Calculated properties

| formula | symmetry | theory | elastic constant C44 [GPa] | Poisson's ratio (Hill average) | longitudinal speed of sound in a polycrystal [km/s] | transverse speed of sound in a polycrystal [km/s] | elastic Debye temperature [K] |
|---|---|---|---|---|---|---|---|
| Sc6PtS2 | P-62m | PET-OMAD-S (machine-learned potential) | 62.42 | 0.286 | 5.128 | 2.806 | 352.7 |
| ScPtCuAl | F-43m, no. 216 | DFT (PBEsol) | 56.37 | 0.376 | 4.685 | 2.090 | 283.8 |